{"formula": "Hg2PBr", "sg": "R3m", "xc": "PBE+D3(BJ)", "mean atomic volume [Å³/atom]": 30}
{"formula": "Ba2ZrSnO6", "sg": "P4/mmm", "case": "+2.4% biaxial strain in the (001) plane", "xc": "PBEsol", "remark": "doubtful", "harmonic average of the effective mass of holes over crystal directions [mₑ]": 1.189}
{"formula": "rock-salt titanium monocarbide", "sg": "Fm-3m, no. 225", "lab value": "longitudinal speed of sound = 10.03 km/s (298 K), transverse speed of sound = 6.1 km/s (ceramic, 96% dense, pulse-echo ultrasonic), Debye temperature = 940 K (from elastic constants, per gram-atom basis, average or preferred value)", "xc": "GFN1-xTB (tight binding)", "vL (polycrystal) [km s⁻¹]": 9.522, "transverse acoustic velocity vT in polycrystalline form [km s⁻¹]": 5.261, "θD from the mean sound velocity [K]": 815.6}
{"formula": "ZrNb2MoN4", "sg": "P-3m1, no. 164", "case": "-2% biaxial strain in the (11-20) plane", "xc": "PBEsol", "remark": "doubtful: the k-mesh, or the interpolation on it, may be too coarse", "density of states N(E) averaged over approximately EF ± 0.2 eV [states/eV per atom]": 0.379}
{"formula": "Mo3WSe8", "sg": "Pmm2, no. 25", "xc": "PBE+D3(BJ)", "mean atomic volume [Å³/atom]": 20}
{"formula": "Cr5Tl7O12", "sg": "C2/m", "xc": "PBE+U", "highest spin magnetic moment among all atomic sites [μ_B]": 3.010}
{"formula": "Si3CGe2", "sg": "P3m1, no. 156", "xc": "WC", "density of states N(E) averaged over approximately EF ± 0.2 eV [states/eV per atom]": 0.140}
{"formula": "LaH2F", "sg": "P6/mmm", "xc": "LDA", "remark": "doubtful", "electron effective mass [mₑ]": 1.33}
{"formula": "BrF3", "sg": "Cmc21", "case": "+0.5% biaxial strain in the (001) plane", "xc": "HSE06@PBE", "calculated minimum direct band gap [eV]": 4.030}
{"formula": "ScBiSb2S6", "case": "sheet", "xc": "r2SCAN", "electron effective mass [mₑ]": 0.29}
{"formula": "Pb2CGe", "sg": "P6_3mc, no. 186", "xc": "PET-OMat-S (machine-learned potential)", "compression modulus [GPa]": 46}
{"formula": "Ti10Ge5Si", "sg": "Amm2", "case": "+3% biaxial strain in the (100) plane, other dimensions held", "xc": "PBEsol", "average nearest-neighbor distance [Å]": 2.608, "minimum distance from Ti to its nearest neighbors [Å]": 2.557, "first-shell Ti bond distance (max.) [Å]": 3.411}
{"formula": "MgCdW2O8", "sg": "P2, no. 3", "xc": "RPBE", "electron effective mass [mₑ]": 2.31}
{"formula": "NbCrAl", "sg": "Amm2, no. 38", "xc": "PBE", "formation energy per atom [eV/atom]": -0.2}
{"formula": "CaMgOS", "sg": "Cm, no. 8", "xc": "PBEsol", "remark": "doubtful: the cells may differ in a second way, such as a distortion that only some of them made, so their differences needn't come from the stated change", "calculated band gap [eV]": 2.8}
{"formula": "HfZrNi2Sn2", "sg": "R3m, no. 160", "case": "+2% uniaxial strain along [0001], other dimensions held", "xc": "LDA", "calculated minimum direct band gap [eV]": 0.881}
{"formula": "PbSrHf2O6", "sg": "P4mm, no. 99", "xc": "r2SCAN", "electron effective mass [mₑ]": 0.52}
{"formula": "Ru2IrCo", "sg": "P3m1, no. 156", "case": "+2% biaxial strain in the (0001) plane, other dimensions held", "xc": "PBE", "calculated band gap [eV]": 0.0}
{"formula": "MgCdZn2S4", "sg": "P3m1, no. 156", "case": "+3% uniaxial strain along [0001]", "xc": "PBEsol+U", "calculated band gap [eV]": 1.6}
{"formula": "TiSi2O6", "sg": "C222, no. 21", "xc": "LDA", "formation energy per atom [eV/atom]": -3.2}
{"formula": "NaYC2O6", "sg": "C2, no. 5", "case": "-1.6% uniaxial strain along [100]", "xc": "PBE", "harmonic average of the effective mass of holes over crystal directions [mₑ]": 3.663, "strain energy [meV/atom]": 1.027, "uniaxial normal stress (compression negative) [GPa]": -1.437}
{"formula": "Mn4SeTe3", "sg": "P4mm, no. 99", "xc": "PBE", "calculated band gap [eV]": 0.4}
{"formula": "HfTiO4", "sg": "C2/m", "case": "+2% biaxial strain in the (010) plane", "lab value": "unstrained HfTiO4 (Pbcn): density = 7.21 g/cm³", "xc": "PBE", "lattice parameter a [Å]": 11.21, "unit-cell edge length b [Å]": 3.891, "unit-cell parameter c [Å]": 7.877, "crystal density [g/cm3]": 5.990, "average nearest-neighbor distance [Å]": 1.977, "minimum distance from O to its nearest neighbors [Å]": 1.906}
{"formula": "cubic strontium nickel tungstate", "sg": "Fm-3m, no. 225", "case": "-2.4% biaxial strain in the (111) plane", "xc": "PBEsol", "remark": "doubtful", "electron effective mass [mₑ]": 0.64}